DFT results

formula & method & remark & log10 k$_{des}$(200 °C) in s⁻¹ & log10 k$_{des}$(300 °C) in s⁻¹ & log10 k$_{des}$(400 °C) in s⁻¹ \\
\hline
F atom adsorbed on the Mo(321) surface & detailed balance with unit sticking on r²SCAN+rVV10//rev-vdW-DF2 & the same calculation in rev-vdW-DF2 missed its lab check on binding energies & -46.7 & -36.0 & -28.5 \\